{"compound": "MgIn2Ga3", "space_group": "C2/c", "method": "r²SCAN", "Ga–Ga nearest-neighbor distance [Å]": 2.75, "nearest-neighbour In–Ga distance [Å]": 2.90, "nearest-neighbour Mg–Ga distance [Å]": 2.94}
{"compound": "Ba2Mn(OH)6", "space_group": "P21/c", "method": "r²SCAN+U", "elastic stiffness constant C44 [GPa]": 27.8, "elastic stiffness constant C55 [GPa]": 31.9, "elastic stiffness constant C66 [GPa]": 24.2, "elastic stiffness constant C15 [GPa]": -1.7, "elastic stiffness constant C25 [GPa]": -5.8, "elastic stiffness constant C35 [GPa]": 2.1}